DFT results

crystal  system  theory  remark  initial-state In 1s core-level shift (CLS) from the mean In binding energy in the defect-free film [eV]  In 1s binding energy shift without final-state effects, relative to the same atom in the absence of the defect [eV]
a-InGaZnO4 (low density, 4.75 g/cc)  In atom (bonded to 5 O; 2.65 Å from the defect) at interstitial H (charge +1; as a hydroxyl; nearest metals Zn at 2.5 Å, Ga at 2.6 Å, Zn at 2.6 Å, In at 2.6 Å and In at 2.8 Å)  DFT-r2SCAN  not checked against measurements; a learned potential made the glass; without the cell's charged background, about 0.2 eV higher per unit of positive charge; with the core hole its sign may differ  -0.07  0.28
a-InGaZnO (In:Ga:Zn = 2:1:1)  In atom (bonded to 6 O; 3.71 Å from the defect) at an O vacancy (charge 0; the missing O was bonded to 2 In, 1 Ga and 1 Zn; nearest metals Ga at 1.7 Å, In at 2.0 Å, In at 2.2 Å, Zn at 2.2 Å and Zn at 3.1 Å)  DFT-r2SCAN  not checked against measurements; a learned potential made the glass; it may ionize in a larger cell; with the core hole its sign may differ  -0.05  0.03
a-InGaZnO (In:Ga:Zn = 5:1:3)  In atom (bonded to 4 O and 1 H; to 6 O without the defect; 1.84 Å from the defect) at interstitial H (charge -1; as H on metal; nearest metals Zn at 1.7 Å, In at 1.8 Å, Zn at 2.6 Å, Zn at 3.1 Å and Ga at 3.2 Å)  DFT-r2SCAN  not checked against measurements; a learned potential made the glass; usually not the lowest form at this charge; without the cell's charged background, about 0.2 eV higher per unit of positive charge; with the core hole its sign may differ  0.28  -0.16